Calculated properties

When the metathesis reaction ScHBr2 + AlH3 → ScH2Br + AlH2Br in the gas phase is calculated with collision-limit rate theory on ωB97M-V//ωB97X-D3(BJ) (remark: not checked against measurements; no saddle was found, and the real rate may be far lower; the pair may be trapped as a complex), the upper bound on log10(reaction probability per collision) at 100 °C (high-pressure limit) is -8.1, the upper bound on log10(reaction probability per collision) at 200 °C (high-pressure limit) is -6.2, the upper bound on log10(reaction probability per collision) at 300 °C (high-pressure limit) is -5.0 and the upper bound on log10(reaction probability per collision) at 400 °C (high-pressure limit) is -4.1.

When Os on Ti's site in rutile TiO2 in P42/mnm (charge +2, spin 1, about C2h symmetry, nucleus: O with 1 Os at 1.90 Å and 2 Ti at 2.07 Å, 1.9 Å from the atom with the most spin, mean of 2 alike) is calculated with DD-PBE0 on HSE06 geometries, the isotropic hyperfine parameter a for ¹⁷O is -0.27 MHz, the axial component of the ¹⁷O hyperfine tensor, (A∥ − A_iso)/2 is -5.70 MHz, the quadrupolar coupling constant χ of oxygen-17 is -3.16 MHz and the spin density integrated over the atom's Voronoi cell is 0.062 electrons.

When an ordered monolayer of the alcohol C12H26O (R-OH → RO* + H*, R = dodecyl, H* on a surface anion) on pristine (110) face of RuO2 (molecules packed at 5.1 per nm², 2 to a cell) is calculated with r²SCAN+rVV10 on rev-vdW-DF2 geometries (remark: this kind of calculation missed its lab check; r2SCAN+rVV10's magnetism here may be an artefact; such changes were mostly too negative; protons moved, so the layer isn't quite the equation's product; without spin, though the layer may be magnetic), the ΔΦ is -1.33 eV.

We ran r²SCAN on an O atom (bonded to 2 In and 2 Ga; 3.67 Å from the defect) at interstitial H (charge +1; as a hydroxyl; nearest metals Ga at 2.5 Å, In at 2.6 Å, In at 2.9 Å, In at 3.0 Å and In at 3.1 Å) in amorphous In-Ga oxide (In:Ga = 3:1) (remark: such values missed their lab check; a learned potential made the glass) and found that its C_Q(¹⁷O) is -2.77 MHz and its η (EFG) is 0.86.

When a surface O atom (bonded to 3 In, and to Hf of the adsorbate; 0.7 Å below the adsorbate-free surface's top heavy atom; one of 2 alike) beside reacted HfCl4 (split into Cl3Hf (on In and O) and Cl (on In)) on hydroxylated bixbyite In2O3(111) surface with 3.4 bridging OH groups per nm² (adsorbed at an areal density of 0.56/nm²) is calculated with r²SCAN on r²SCAN+rVV10 geometries (remark: other products may be lower), the Bader charge on O in the ground state is -1.30 e, the Bader atomic charge q(O) in the core-hole final state, hole charge counted is -0.83 e and the range (max − min) of O 1s shifts over like atoms in the initial-state approximation is 0.06 eV.

We ran one-shot HSE06 on r²SCAN+rVV10 orbitals and geometries on a free-standing (111) film of 6 cation layers cut from polar orthorhombic (Pca21) HfO2 (polar axis c, with 1 × (OH⁻ added on the positive face and H⁺ added on the negative face), doped with 2 Gd for Hf and 1 O vacancy per 45 Å² cell, dopants in the outermost cation layer at the polarization's negative face) (remark: not checked against measurements; includes a lasting rearrangement of the host) and found that its solution energy with chemical potentials set by bixbyite-type Gd2O3 and m-HfO2 is -0.513 eV per Gd.

When a Zn atom (bonded to 5 O; 3.55 Å from the defect) at an O vacancy (charge 0; the missing O was bonded to 1 In and 2 Ga; nearest metals Ga at 1.5 Å, Ga at 1.7 Å, In at 2.7 Å, Ga at 3.3 Å and Zn at 3.6 Å) in a-InGaZnO (In:Ga:Zn = 3:2:1) is calculated with LAK on r²SCAN geometries (remark: such values missed their lab check; a learned potential made the glass), the ⁶⁷Zn quadrupole coupling C_Q (eQV_zz/h) is 25.9 MHz.

We ran r²SCAN on r²SCAN+rVV10 geometries on a W atom (bonded to 6 Cl, and to O of the surface) of intact adsorbed WCl6 on monoclinic HfO2(-111) hydroxylated to 2.3 bridged and 2.3 terminal OH groups/nm² (adsorbed at an areal density of 0.76/nm²) (remark: at best metastable, as a reacted form is lower; a bond of the surface opens; less sure, as electrons probably drifted into a level that the hole pulls down) and found that its Bader atomic charge q(W) in the core-hole final state, hole charge counted is 2.14 e and its gain in QTAIM electron population of the adsorbate due to the core hole (exaggerates the charge transfer) is 0.45.

When the elementary step SiFI2* → SiI2* + F* at the Co/Si-terminated (110) surface of CoSi2 is calculated with harmonic transition-state theory on RPBE//rev-vdW-DF2 (remark: an adsorbate has partly split), the log10 of the site-normalized backward rate constant in s⁻¹ at unit coverages, 300 °C is 8.2.

We ran r²SCAN molecular dynamics on one impact of a neutral 50 eV Ar atom on Si(111):H (one H per top Si atom) after exchange of 5.2 H per nm² for F (0° incidence, line of flight 1.28 Å from F located 1.6 Å above the top and 1.25 Å from Si located 0.1 Å under the top, surface temperature 0 K, at the frame of greatest force on the projectile) (remark: one trajectory, not a mean) and found that its projectile force F_proj is 24.5 eV/Å, its distance between the projectile and the nearest Si atom is 1.64 Å, its depth z of the projectile (z = 0 at the topmost host atom, z > 0 below) is 2.71 Å and its projectile kinetic energy Ek is 11.93 eV.

When the reaction N2H4* → NH2NH* + H* on Ru(0001) precovered with 1.3 cod per nm² (1.59 nm² cell, cod: 1,5-cyclooctadiene) is calculated with harmonic transition-state theory on RPBE//rev-vdW-DF2, the log10(k1/s⁻¹), forward step, T = 200 °C is 6.3, the log10(k1/s⁻¹), forward step, T = 300 °C is 7.6, the log10(k1/s⁻¹), forward step, T = 400 °C is 8.5 and the log10 of the site-normalized backward rate constant in s⁻¹ at unit coverages, 300 °C is 1.6.

When Er-doped antipolar orthorhombic Pbca ZrO2 with 6.25% Er on the cation sites and 1.56% charge-compensating O vacancies on the O sites (in-plane lattice fixed to the polar phase's (111) plane at +2% biaxial strain, most stable orientation of this phase, one Zr30Er2O63 special quasirandom structure) is calculated with HSE06 on r²SCAN+rVV10 geometries (remark: not checked against measurements), the energy difference from the polar Pca2_1 film, E − E_film(Pca2_1) is 3.4 meV per formula unit.